At the PBEsol level, monoclinic PdNiCu3 in C2/c shows a computed band gap of 0.00 eV.

At the sX-LDA level, trigonal Ti2VSSe5 in P3m1 (using the Hf2VSSe5 cell parameters) shows a largest spin moment on one atom of 2.126 μB.

At the MACE-MPA-0 (machine-learned potential) level, monoclinic Co3NiAl2 in Cm shows a shear modulus (Hill average) of 55.94 GPa, a Young's modulus (Hill average) of 150.5 GPa, a Poisson's ratio (Hill average) of 0.345, a longitudinal speed of sound in a polycrystal of 5.867 km/s, a transverse speed of sound in a polycrystal of 2.855 km/s and an elastic Debye temperature of 421.0 K.

At the MN15-L level, 2H-BaNiO3 in P63/mmc (+2% biaxial strain in the (0001) plane) (remark: doubtful) shows a hole mass (harmonic mean over directions) of 2.599 m_e.

At the PET-MAD-S 1.6 (machine-learned potential) level, trigonal Cd5MgSSe5 in P3m1 shows a bulk modulus of 50 GPa.

According to WC, cubic CaF2 (-0.5% uniaxial strain parallel to [111]) has a hole mass (harmonic mean over directions) of 1.964 m_e.

According to optPBE-vdW, tetragonal Fe2Pt5Zn in I4/mmm has a net moment of 0.82 μB per atom.

According to r2SCAN, orthorhombic Ni2AlB2 in Cmmm has a computed band gap of 0.00 eV.

At the PBEsol+D3(BJ) level, trigonal LiIn2F6 in P321 (remark: doubtful: it includes the strain energy of another functional's geometry) shows an energy of formation of -2.41 eV per atom.

At the GFN1-xTB (tight binding) level, zinc-blende GaN (+1.6% uniaxial strain parallel to [110]) shows an energy relative to the unstrained cell of 1.466 meV/atom and a uniaxial stress, positive in tension of 2.252 GPa.

At the PBEsol level, orthorhombic TiWCo5NiAl4 in Pmmm shows a volume of 11.9 Å³ per atom.

At the r2SCAN level, Sc4HfCd5 in P4/mmm shows a density of states within about 0.2 eV of the Fermi level of 0.874 states/eV per atom, a shear modulus (Hill average) of 35.83 GPa, a Young's modulus (Hill average) of 93.37 GPa, an elastic constant C11 of 98.81 GPa, an elastic constant C12 of 68.29 GPa and an elastic constant C13 of 70.22 GPa.